Relaxed structures from a DFT study of interstitial Mn at the Lomer edge dislocation in Si (Fd-3m)

They can include metastable forms and reference structures, such as a clean host or a free molecule. Learned potentials proposed many of the starting structures, and made any amorphous part.

The defect in the dipole's cell (MnSi560, charge +1, net moment 4 μB), relaxed in r2SCAN:
561
Lattice="19.118 -19.3038 -1.9265 19.1181 19.3038 1.9234 0 0 15.3992" pbc="T T T"
Si 19.21 -17.245 0
Si 21.225 -15.861 -0.001
Si 17.402 -15.837 0.001
Si 15.891 -11.684 0
Si 19.629 -11.738 -0.001
Si 23.472 -11.725 -0.002
Si 12.126 -11.559 0.001
Si 25.452 -10.358 -0.003
Si 10.195 -10.293 0
Si 14.049 -10.296 0
Si 17.781 -10.322 -0.001
Si 21.551 -10.343 -0.002
Si 8.277 -6.474 0.001
Si 12.114 -6.474 0
Si 15.82 -6.314 0.001
Si 19.519 -6.197 0
Si 23.383 -6.17 0.002
Si 27.369 -6.008 -0.016
Si 31.305 -6.039 0.005
Si 10.195 -5.237 0
Si 6.496 -5.023 0
Si 13.895 -5.024 0
Si 17.568 -4.816 -0.001
Si 21.38 -4.805 0
Si 25.276 -4.747 0.012
Si 33.371 -4.744 0.004
Si 29.366 -4.561 0.004
Si 9.003 -1.243 0
Si 11.383 -1.244 0
Si 5.421 -0.762 0.001
Si 14.962 -0.762 -0.001
Si 1.559 -0.706 0.002
Si 18.822 -0.704 0.001
Si 22.679 -0.66 0.005
Si 35.935 -0.666 0
Si 32.024 -0.551 -0.001
Si 26.505 -0.47 0.039
Si 18.861 -18.589 1.925
Si 17.585 -14.483 1.925
Si 21.401 -14.49 1.924
Si 19.535 -13.104 1.924
Si 23.4 -13.127 1.923
Si 15.821 -13.004 1.92
Si 10.195 -9.015 1.926
Si 14.046 -9.015 1.926
Si 17.777 -8.989 1.926
Si 21.546 -8.954 1.924
Si 25.454 -8.918 1.919
Si 29.317 -8.913 1.921
Si 8.265 -7.748 1.926
Si 12.125 -7.749 1.925
Si 15.889 -7.626 1.926
Si 19.62 -7.564 1.925
Si 23.463 -7.568 1.926
Si 27.383 -7.461 1.916
Si 10.194 -3.991 1.925
Si 6.587 -3.721 1.925
Si 13.801 -3.722 1.924
Si 17.378 -3.459 1.924
Si 21.198 -3.434 1.924
Si 25.142 -3.332 1.923
Si 33.484 -3.34 1.923
Si 29.322 -3.089 1.914
Si 8.506 -2.475 1.925
Si 11.882 -2.476 1.925
Si 4.993 -2.095 1.925
Si 15.393 -2.095 1.924
Si 19.183 -2.048 1.924
Si 23.034 -2.013 1.925
Si 35.587 -2.017 1.924
Si 27.032 -1.88 1.911
Si 31.587 -1.892 1.924
Si 7.942 1.901 1.925
Si 12.441 1.9 1.925
Si 3.947 2.027 1.926
Si 16.436 2.028 1.925
Si 20.288 2.063 1.927
Si 34.539 2.102 1.928
Si 30.988 2.449 1.918
Si 27.624 2.467 1.937
Si 10.192 3.119 1.925
Si 6.049 3.35 1.925
Si 14.333 3.35 1.925
Si 18.274 3.445 1.925
Si 22.079 3.492 1.936
Si 25.694 3.714 1.918
Si 32.917 3.7 1.913
Si 29.314 3.978 1.91
Si 8.259 7.494 1.924
Si 12.131 7.492 1.925
Si 16.036 7.576 1.925
Si 19.874 7.573 1.926
Si 23.612 7.627 1.926
Si 27.382 7.747 1.925
Si 10.196 8.938 1.924
Si 14.059 8.941 1.925
Si 17.953 8.964 1.926
Si 21.723 8.988 1.925
Si 25.458 9.01 1.925
Si 23.689 12.992 1.925
Si 16.136 13.132 1.929
Si 19.992 13.107 1.926
Si 18.134 14.498 1.926
Si 21.941 14.489 1.925
Si 24.052 2.138 1.955
Si 19.208 -17.246 3.849
Si 21.224 -15.861 3.848
Si 17.398 -15.841 3.848
Si 15.885 -11.694 3.849
Si 19.628 -11.738 3.849
Si 23.473 -11.723 3.847
Si 12.122 -11.57 3.85
Si 25.452 -10.355 3.846
Si 10.196 -10.298 3.85
Si 14.045 -10.303 3.849
Si 17.776 -10.328 3.849
Si 21.55 -10.342 3.849
Si 8.275 -6.472 3.85
Si 12.114 -6.473 3.849
Si 15.821 -6.312 3.849
Si 19.522 -6.195 3.848
Si 23.39 -6.161 3.847
Si 27.35 -6.019 3.845
Si 31.278 -6.023 3.845
Si 10.194 -5.237 3.85
Si 6.494 -5.022 3.85
Si 13.896 -5.023 3.849
Si 17.571 -4.815 3.848
Si 21.385 -4.804 3.848
Si 25.282 -4.733 3.847
Si 33.345 -4.736 3.848
Si 29.312 -4.555 3.844
Si 9.003 -1.242 3.849
Si 11.384 -1.243 3.85
Si 14.968 -0.762 3.849
Si 18.834 -0.706 3.849
Si 35.918 -0.665 3.849
Si 26.642 -0.542 3.848
Si 31.978 -0.546 3.85
Si 7.55 0.55 3.85
Si 12.835 0.55 3.849
Si 16.772 0.673 3.849
Si 20.641 0.717 3.849
Si 34.11 0.766 3.849
Si 10.193 4.581 3.85
Si 6.173 4.749 3.849
Si 25.611 5.019 3.846
Si 33.01 5.008 3.841
Si 29.312 5.223 3.844
Si 8.233 6.046 3.849
Si 12.152 6.045 3.85
Si 23.68 6.308 3.846
Si 27.394 6.465 3.846
Si 31.231 6.461 3.844
Si 23.619 11.68 3.85
Si 22.127 15.845 3.849
Si 18.307 15.869 3.85
Si 20.321 17.254 3.849
Si 5.417 -0.762 3.85
Si 1.551 -0.707 3.851
Si 22.703 -0.662 3.851
Si 3.612 0.673 3.85
Si 24.507 0.773 3.851
Si 28.12 1.227 3.855
Si 30.503 1.227 3.852
Si 14.212 4.748 3.85
Si 18.102 4.815 3.85
Si 21.909 4.836 3.859
Si 16.103 6.175 3.85
Si 19.961 6.211 3.854
Si 21.73 10.32 3.851
Si 25.462 10.292 3.851
Si 14.067 10.372 3.853
Si 17.962 10.351 3.851
Si 16.047 11.735 3.853
Si 19.887 11.742 3.851
Si 12.145 11.822 3.854
Si 18.861 -18.589 5.773
Si 17.584 -14.484 5.772
Si 21.401 -14.489 5.772
Si 19.535 -13.105 5.772
Si 23.402 -13.126 5.772
Si 15.82 -13.004 5.778
Si 10.195 -9.014 5.773
Si 14.047 -9.014 5.772
Si 17.778 -8.988 5.772
Si 21.549 -8.95 5.772
Si 25.45 -8.921 5.772
Si 29.312 -8.913 5.772
Si 8.265 -7.748 5.774
Si 12.125 -7.748 5.773
Si 15.89 -7.626 5.773
Si 19.621 -7.563 5.772
Si 23.466 -7.562 5.772
Si 27.376 -7.468 5.772
Si 10.194 -3.991 5.774
Si 6.586 -3.721 5.774
Si 13.802 -3.722 5.774
Si 17.38 -3.459 5.773
Si 21.203 -3.434 5.773
Si 25.15 -3.337 5.772
Si 33.474 -3.34 5.773
Si 29.314 -3.098 5.773
Si 8.506 -2.475 5.774
Si 11.882 -2.476 5.774
Si 4.992 -2.095 5.775
Si 15.395 -2.095 5.773
Si 19.187 -2.05 5.773
Si 23.043 -2.017 5.773
Si 35.58 -2.019 5.772
Si 27.046 -1.894 5.773
Si 31.577 -1.896 5.773
Si 7.942 1.901 5.774
Si 12.443 1.9 5.774
Si 3.945 2.026 5.775
Si 16.44 2.027 5.774
Si 20.294 2.06 5.773
Si 24.089 2.106 5.773
Si 34.53 2.1 5.772
Si 27.617 2.475 5.773
Si 31.003 2.471 5.773
Si 10.192 3.119 5.774
Si 14.336 3.349 5.774
Si 6.049 3.35 5.774
Si 18.279 3.443 5.773
Si 22.102 3.469 5.773
Si 25.695 3.719 5.773
Si 32.925 3.714 5.772
Si 29.312 3.981 5.772
Si 8.259 7.495 5.774
Si 12.129 7.494 5.774
Si 16.035 7.576 5.776
Si 19.872 7.577 5.775
Si 23.619 7.619 5.774
Si 27.386 7.738 5.774
Si 10.194 8.941 5.774
Si 14.058 8.941 5.777
Si 17.951 8.966 5.776
Si 21.728 8.982 5.774
Si 25.462 9.005 5.774
Si 23.685 12.994 5.773
Si 16.119 13.141 5.774
Si 19.983 13.111 5.774
Si 18.121 14.5 5.774
Si 21.935 14.489 5.774
Si 19.211 -17.245 7.697
Si 21.225 -15.86 7.697
Si 17.402 -15.837 7.696
Si 15.891 -11.685 7.698
Si 19.629 -11.738 7.697
Si 23.473 -11.723 7.698
Si 12.125 -11.56 7.697
Si 25.453 -10.355 7.699
Si 10.195 -10.293 7.699
Si 14.049 -10.297 7.698
Si 17.78 -10.322 7.698
Si 21.551 -10.343 7.696
Si 8.275 -6.473 7.699
Si 12.113 -6.473 7.698
Si 15.821 -6.313 7.698
Si 19.522 -6.196 7.697
Si 23.389 -6.161 7.698
Si 27.35 -6.019 7.7
Si 31.278 -6.023 7.7
Si 10.194 -5.237 7.699
Si 6.494 -5.022 7.699
Si 13.895 -5.024 7.698
Si 17.571 -4.816 7.697
Si 21.384 -4.805 7.697
Si 25.281 -4.733 7.698
Si 33.345 -4.736 7.698
Si 29.312 -4.555 7.701
Si 9.003 -1.242 7.699
Si 11.384 -1.243 7.699
Si 5.417 -0.762 7.699
Si 14.968 -0.762 7.698
Si 1.551 -0.707 7.699
Si 18.834 -0.706 7.697
Si 22.702 -0.662 7.695
Si 35.918 -0.665 7.695
Si 26.642 -0.542 7.698
Si 31.978 -0.546 7.696
Si 7.549 0.55 7.699
Si 12.835 0.55 7.699
Si 3.612 0.673 7.699
Si 16.773 0.673 7.698
Si 20.641 0.717 7.697
Si 24.507 0.773 7.695
Si 34.11 0.766 7.695
Si 28.12 1.227 7.69
Si 30.503 1.227 7.694
Si 10.192 4.581 7.699
Si 6.173 4.749 7.699
Si 14.211 4.748 7.699
Si 18.103 4.814 7.697
Si 21.91 4.835 7.688
Si 25.611 5.018 7.7
Si 33.009 5.007 7.705
Si 29.312 5.222 7.701
Si 8.233 6.047 7.699
Si 12.152 6.046 7.699
Si 16.104 6.172 7.699
Si 19.962 6.209 7.694
Si 23.681 6.307 7.7
Si 27.395 6.464 7.701
Si 31.231 6.461 7.701
Si 21.728 10.321 7.696
Si 25.46 10.292 7.696
Si 14.058 10.38 7.699
Si 17.956 10.355 7.699
Si 16.04 11.742 7.699
Si 19.883 11.743 7.698
Si 23.617 11.681 7.697
Si 12.131 11.835 7.699
Si 22.125 15.845 7.698
Si 18.302 15.87 7.699
Si 20.317 17.254 7.698
Si 18.871 -18.587 9.622
Si 17.586 -14.483 9.622
Si 21.401 -14.49 9.622
Si 19.536 -13.103 9.622
Si 23.401 -13.127 9.622
Si 15.826 -12.998 9.623
Si 10.195 -9.013 9.623
Si 14.047 -9.013 9.623
Si 17.778 -8.987 9.623
Si 21.546 -8.955 9.621
Si 25.454 -8.918 9.626
Si 29.317 -8.913 9.624
Si 8.264 -7.747 9.624
Si 12.125 -7.748 9.623
Si 15.89 -7.625 9.623
Si 19.621 -7.563 9.622
Si 23.463 -7.568 9.619
Si 27.383 -7.461 9.629
Si 10.194 -3.992 9.624
Si 6.587 -3.722 9.624
Si 13.801 -3.723 9.623
Si 17.377 -3.459 9.622
Si 21.198 -3.434 9.621
Si 25.142 -3.332 9.622
Si 33.484 -3.339 9.622
Si 29.321 -3.089 9.631
Si 8.506 -2.476 9.623
Si 11.882 -2.477 9.624
Si 4.994 -2.095 9.624
Si 15.393 -2.095 9.623
Si 19.183 -2.049 9.622
Si 23.034 -2.014 9.62
Si 35.588 -2.017 9.62
Si 27.031 -1.881 9.634
Si 31.587 -1.892 9.622
Si 7.942 1.901 9.623
Si 12.441 1.9 9.623
Si 3.947 2.027 9.624
Si 16.436 2.028 9.622
Si 20.288 2.062 9.62
Si 24.052 2.138 9.592
Si 34.538 2.102 9.616
Si 30.988 2.448 9.628
Si 27.624 2.466 9.609
Si 10.191 3.119 9.623
Si 14.333 3.35 9.623
Si 6.049 3.35 9.623
Si 18.275 3.444 9.623
Si 22.079 3.491 9.612
Si 25.694 3.713 9.628
Si 32.917 3.699 9.633
Si 29.314 3.978 9.635
Si 8.259 7.495 9.624
Si 12.129 7.494 9.623
Si 16.035 7.575 9.621
Si 19.874 7.572 9.62
Si 23.612 7.627 9.62
Si 27.382 7.746 9.621
Si 10.194 8.94 9.624
Si 14.058 8.94 9.62
Si 17.953 8.962 9.621
Si 21.723 8.987 9.621
Si 25.458 9.01 9.621
Si 23.686 12.993 9.622
Si 16.119 13.141 9.624
Si 19.984 13.11 9.623
Si 18.121 14.499 9.623
Si 21.935 14.489 9.623
Si 19.212 -17.245 11.548
Si 21.226 -15.86 11.547
Si 17.403 -15.836 11.548
Si 15.89 -11.685 11.549
Si 19.629 -11.738 11.548
Si 23.472 -11.725 11.547
Si 12.126 -11.558 11.549
Si 25.452 -10.358 11.548
Si 10.195 -10.293 11.549
Si 14.049 -10.296 11.549
Si 17.78 -10.322 11.548
Si 21.551 -10.343 11.547
Si 8.277 -6.473 11.549
Si 12.114 -6.473 11.548
Si 15.82 -6.313 11.548
Si 19.52 -6.196 11.546
Si 23.383 -6.171 11.543
Si 31.305 -6.039 11.539
Si 10.195 -5.237 11.549
Si 6.496 -5.022 11.549
Si 13.895 -5.023 11.548
Si 17.568 -4.815 11.547
Si 21.38 -4.804 11.546
Si 25.276 -4.747 11.532
Si 33.371 -4.745 11.541
Si 29.366 -4.561 11.541
Si 9.003 -1.243 11.548
Si 11.383 -1.244 11.549
Si 5.421 -0.762 11.549
Si 14.962 -0.762 11.547
Si 1.559 -0.706 11.548
Si 18.822 -0.705 11.546
Si 22.679 -0.661 11.541
Si 35.936 -0.666 11.543
Si 32.024 -0.552 11.546
Si 26.504 -0.47 11.506
Si 7.551 0.55 11.549
Si 12.833 0.55 11.548
Si 3.617 0.673 11.549
Si 16.765 0.675 11.547
Si 20.626 0.72 11.547
Si 24.428 0.84 11.522
Si 34.135 0.776 11.543
Si 10.193 4.581 11.549
Si 6.174 4.748 11.549
Si 14.211 4.748 11.548
Si 18.101 4.815 11.547
Si 21.909 4.837 11.544
Si 25.602 5.032 11.541
Si 33.014 5.018 11.546
Si 29.312 5.242 11.546
Si 8.233 6.046 11.549
Si 12.152 6.045 11.548
Si 16.102 6.175 11.548
Si 19.961 6.21 11.547
Si 23.673 6.317 11.545
Si 27.389 6.474 11.547
Si 31.236 6.472 11.547
Si 17.962 10.349 11.546
Si 21.729 10.32 11.546
Si 25.46 10.293 11.547
Si 14.067 10.371 11.545
Si 16.048 11.734 11.544
Si 19.886 11.742 11.546
Si 23.618 11.681 11.547
Si 12.145 11.822 11.544
Si 22.128 15.845 11.547
Si 18.308 15.869 11.547
Si 20.321 17.254 11.547
Si 27.369 -6.008 11.56
Si 28.091 1.243 11.574
Si 30.512 1.206 11.58
Si 18.87 -18.587 13.474
Si 17.585 -14.483 13.474
Si 21.401 -14.49 13.473
Si 19.536 -13.104 13.473
Si 23.401 -13.128 13.472
Si 15.826 -12.998 13.474
Si 10.195 -9.013 13.474
Si 14.048 -9.012 13.474
Si 17.779 -8.987 13.473
Si 21.548 -8.953 13.472
Si 25.452 -8.922 13.472
Si 29.319 -8.915 13.472
Si 8.264 -7.747 13.474
Si 12.126 -7.747 13.474
Si 15.89 -7.624 13.474
Si 19.622 -7.562 13.473
Si 23.466 -7.566 13.472
Si 27.382 -7.47 13.472
Si 10.194 -3.993 13.474
Si 6.592 -3.723 13.474
Si 13.796 -3.724 13.474
Si 17.362 -3.461 13.473
Si 21.157 -3.438 13.473
Si 25.011 -3.4 13.472
Si 33.601 -3.371 13.472
Si 29.581 -3.138 13.472
Si 8.509 -2.476 13.474
Si 11.879 -2.476 13.474
Si 5.003 -2.095 13.475
Si 15.384 -2.094 13.473
Si 19.159 -2.046 13.473
Si 22.977 -2.013 13.473
Si 35.647 -2.021 13.472
Si 31.755 -1.922 13.472
Si 26.639 -1.751 13.472
Mn 28.824 -0.773 13.474
Si 7.943 1.901 13.474
Si 12.441 1.9 13.474
Si 3.947 2.027 13.474
Si 16.435 2.028 13.473
Si 20.286 2.064 13.473
Si 24.056 2.14 13.473
Si 34.539 2.105 13.471
Si 27.606 2.515 13.472
Si 31.002 2.481 13.473
Si 10.192 3.119 13.474
Si 6.05 3.35 13.474
Si 14.333 3.35 13.474
Si 18.273 3.446 13.473
Si 22.079 3.491 13.473
Si 25.673 3.743 13.473
Si 32.932 3.72 13.472
Si 29.318 4.001 13.472
Si 8.259 7.494 13.474
Si 12.13 7.492 13.474
Si 16.036 7.576 13.473
Si 19.874 7.573 13.473
Si 23.613 7.626 13.473
Si 27.38 7.748 13.473
Si 10.196 8.938 13.474
Si 14.058 8.941 13.473
Si 17.953 8.964 13.473
Si 21.723 8.987 13.473
Si 25.457 9.011 13.473
Si 23.689 12.992 13.472
Si 16.136 13.131 13.469
Si 19.992 13.107 13.471
Si 18.133 14.498 13.472
Si 21.941 14.489 13.473
Si 7.551 0.55 15.399
Si 12.833 0.551 15.399
Si 3.617 0.674 15.4
Si 16.765 0.676 15.399
Si 20.626 0.721 15.399
Si 24.429 0.841 15.424
Si 34.135 0.777 15.401
Si 28.091 1.244 15.372
Si 30.512 1.207 15.366
Si 10.193 4.58 15.399
Si 6.174 4.748 15.399
Si 14.212 4.747 15.399
Si 18.102 4.815 15.399
Si 21.909 4.837 15.403
Si 25.602 5.032 15.404
Si 33.014 5.018 15.399
Si 29.312 5.242 15.398
Si 8.233 6.046 15.399
Si 12.153 6.045 15.399
Si 16.103 6.175 15.399
Si 19.961 6.21 15.4
Si 23.673 6.317 15.4
Si 27.39 6.474 15.398
Si 31.235 6.472 15.398
Si 21.729 10.321 15.398
Si 25.46 10.294 15.399
Si 14.065 10.375 15.399
Si 17.961 10.351 15.399
Si 16.047 11.738 15.399
Si 19.886 11.744 15.398
Si 23.618 11.682 15.398
Si 12.142 11.827 15.399
Si 22.143 15.843 15.398
Si 18.349 15.861 15.399
Si 20.344 17.254 15.398
